First-principles data

When InGa₂P₃ (I-4m2) (+1.2% equibiaxial strain in (001)) is calculated with MS1, the volume is 22.6 Å³ per atom.